Calculated properties

At the DFT-r2SCAN level, Sc2ZrPd [P4/mmm, tetragonal] shows a heat of formation of -0.43 eV/atom. According to DFT-r2SCAN, K3CrPu2S6 [C2/m, monoclinic] has a heat of formation of -1.70 eV/atom. According to DFT-r2SCAN, Ba2HoReO6 [Fm-3m] has a heat of formation of -2.95 eV/atom. According to DFT-r2SCAN, Ca3Co2Ga7 [Cmmm] has a heat of formation of -0.34 eV/atom. At the r²SCAN+rVV10 level, Y8Te4SeS3 [R-3m, rhombohedral] shows a heat of formation of -1.91 eV/atom. According to r²SCAN+rVV10, C8H13Cl2N5O4Zn [P-1, triclinic] has a heat of formation of -0.49 eV/atom. At the DFT-r2SCAN level, Ru3GaAl2 [Cmmm, orthorhombic] shows a heat of formation of -0.59 eV/atom. According to r²SCAN+rVV10, La3YSe6 [R-3, rhombohedral] has a heat of formation of -2.25 eV/atom. At the r²SCAN+rVV10 level, Ag2GeTe3 [Cmc21, orthorhombic] shows a heat of formation of -0.05 eV/atom. According to DFT-r2SCAN, Rh2ZrAl [I4/mmm, tetragonal] has a heat of formation of -1.04 eV/atom. According to DFT-r2SCAN, Fr2AgScF6 [Fm-3m, cubic] has a heat of formation of -3.17 eV/atom. According to r²SCAN+U, BaV7O9 [P4/mmm, tetragonal] has a heat of formation of -2.21 eV/atom.